Computed values

α-quartz silica, Re_Si defect, charge +2, spin 1/2, about C2 symmetry, nucleus: Re with 4 O at 1.77 Å, part of the defect and with the most spin / r2SCAN on HSE06 geometries (remark: transition-metal guests' couplings missed their lab check; the orbital term is left out, and may be large) / axial ¹⁸⁷Re hyperfine coupling b (A∥ = a + 2b): 163 MHz